Simulation summary

## W₃Mo₅ (Im-3m)
PET-OMat-S (machine-learned potential) results
V/N: 16 Å³/atom

## B₄N₃P (P-6m2)
GFN1-xTB (tight binding) results
remark: doubtful: it relaxed to a cell whose proportions differ from the given one's by over 8%; without LO-TO splitting
maximum zone-center phonon frequency (no LO-TO splitting): 1801 1/cm

## AlB₇N₈ (Cm), at 4 GPa
r2SCAN+D3(BJ) results
d_max from B to its first coordination shell: 1.528 Å
ΔV/V: -10.57 %

## CoNiPCl (P3m1)
revPBE results
heat of formation: 0.0 eV per atom

## AuAgK₄P₂ (Cm)
DFT-PBEsol results
electron effective mass m*: 0.29 m₀

## Cu₆SeS₅ (P3m1), at 1.5 GPa
revPBE+D3(BJ)+SOC results
theoretical electronic band gap: 0.0 eV

## PtNi (P-6m2), +1.2% uniaxial strain along [0001]
DFT-PBEsol results
cell length a: 2.673 Å
c-axis lattice parameter: 4.235 Å
calculated density: 16.08 g cm⁻³
mean nearest-neighbour (NN) spacing: 2.620 Å
distance from platinum to the closest atom in its first coordination shell: 2.620 Å
d_max from Pt to its first coordination shell: 2.673 Å

## AlNaSi (P4/nmm)
PET-MAD-S 1.6 (machine-learned potential) results
remark: without LO-TO splitting
maximum zone-center phonon frequency (no LO-TO splitting): 400 1/cm

## TiSiC₂ (P6₃mc), +1.6% biaxial strain in the (11-20) plane
DFT-PBE results
cell length a: 3.224 Å
c-axis lattice parameter: 10.90 Å
calculated density: 3.428 g cm⁻³
mean nearest-neighbour (NN) spacing: 1.954 Å
distance from silicon to the closest atom in its first coordination shell: 1.934 Å
d_max from Si to its first coordination shell: 1.956 Å

## Mg2Zn3O5 (R3m)
DFT-PBE results
V/N: 12 Å³/atom

## Ru₂PbSrO₆ (Amm2), +2.4% biaxial strain in the (001) plane, other dimensions held
DFT-PBEsol results
mean nearest-neighbour (NN) spacing: 2.114 Å
distance from ruthenium to the closest atom in its first coordination shell: 1.961 Å
d_max from Ru to its first coordination shell: 2.067 Å

## rhombohedral Bi2Se3 (R-3m)
r2SCAN+D3(BJ) results
theoretical direct gap E_g,dir: 0.397 eV
expt.: band gap 0.27 eV (tetradymite, 298 K)

## CsCl-type cesium bromide (Pm-3m)
MACE-MPA-0+D3(BJ) (machine-learned potential) results
V/N: 40 Å³/atom

## NbTaCN (P-6)
DFT-r2SCAN results
N(E) within ~0.4 eV of E_F: 0.331 states/eV per atom

## Ba2TiTaO6 (P4/mmm), -2.25% biaxial strain in the (001) plane, other dimensions held
MACE-MPA-0 (machine-learned potential) results
E(ε) − E(0): 18.36 meV/atom
average of the two in-plane principal stresses (tension taken as positive): -10.11 GPa

## Sr2HfRuO6 (P4/mmm), at 5 GPa
DFT-PBEsol results
net magnetic moment μ: 0.0 Bohr magnetons per atom

## vanadium ditelluride (P-3m1)
r2SCAN+rVV10 results
average Fermi velocity: 2.163 10⁵ m/s
maximum local spin moment: 1.596 μ_B

## Mg₂GeZnS₄ (P4mm), +1.5% shear strain between [100] and [001]
DFT-PBEsol results
N(E) within ~0.2 eV of E_F: 0.050 states/eV per atom
E(ε) − E(0): 0.527 meV/atom
τ: 0.646 GPa

## titanium dioxide (P3₂21), +0.8% biaxial strain in the (0001) plane
GFN1-xTB (tight binding) results
E(ε) − E(0): 0.390 meV/atom
average of the two in-plane principal stresses (tension taken as positive): 0.473 GPa

## SnTiBa₂O₆ (Pmm2), at 12 GPa
DFT-HSE06 results
theoretical direct gap E_g,dir: 4.006 eV

## Mo₃WSe₄Te₄ (P-6m2), +2% biaxial strain in the (0001) plane
rev-vdW-DF2 results
cell length a: 3.487 Å
c-axis lattice parameter: 26.78 Å
calculated density: 7.643 g cm⁻³
mean nearest-neighbour (NN) spacing: 2.640 Å
distance from selenium to the closest atom in its first coordination shell: 2.572 Å
d_max from Se to its first coordination shell: 2.581 Å

## CoNi4Si10 (Immm)
DFT-PBE results
V/N: 13 Å³/atom

## WMoS4, sheet, +1% biaxial strain in its plane
DFT (LDA) results
E(ε) − E(0): 3.034 meV/atom
average in-plane stress σ_2D (+ tensile, − compressive): 1.788 N/m

## NbTaO₅ (C2/m)
DFT-r2SCAN results
V/N: 14 Å³/atom